Calculations on Ga1 Mn2 V1 [Fm-3m] (double counting: fixed, bands: r2scan, kelvin: 600) with r2SCAN+DMFT at 600 K with a fixed double counting, paramagnetic yield a PM-state E_gap (DMFT) of 0.0 eV and a highest DMFT-calculated instantaneous local moment along the quantization axis of 2.39 μB.
With r2SCAN+DMFT at 600 K with a fixed double counting, paramagnetic, we obtain for B2 Mn1 W2 [P4/mbm] a PM-state E_gap (DMFT) of 0.0 eV and a DMFT local moment μ_loc (instantaneous) of 2.326 μB.